DFT results

Ca$_2$LuRuO$_6$ (P2$_1$/c, no. 14), (010) facet, outermost layer O, subsurface O and Ca, from the bulk band edges / DFT-HSE06 / E$_{vac}$ − E$_{CBM}$: 4.31 eV
Zn$_3$TeSe$_2$ (Cc, no. 9), $\mathrm{Se_{Te}}$, in the growth environment that most promotes this defect / r2SCAN+rVV10 with HSE06 band edges / defect formation energy at mid-gap: 0.07 eV
Li4UO5 (I4/m), (110) surface, ending in Li over O, from the bulk band edges / DFT-HSE06 / E$_{vac}$ − E$_{CBM}$: 2.56 eV
cubic BaTiO$_3$ (Pm-3m, no. 221), (110) facet, outermost layer a half layer of O, subsurface BaTiO / DFT-r2SCAN / surface formation energy: 1.11 J/m²
TaO$_2$ (P2$_1$/c, no. 14), (100) facet, outermost layer O, subsurface Ta, from the bulk band edges / DFT-r2SCAN / E$_{vac}$ − E$_{CBM}$: 4.08 eV
NASICON-type SrMo$_2$(PO$_4$)$_3$ / DFT-r2SCAN / ΔE$_f$: -2.43 eV/atom
Ge, diffusion of interstitial S, q = 0 / RPA+ on r2SCAN's orbitals / migration energy E$_m$ for 3D transport: 1.44 eV
SrMnSbF (P4/nmm), (101) surface, ending in Sr over MnF / DFT-r2SCAN / shift of the outer Sr atoms toward the vacuum, relative to the slab midplane: -0.37 Å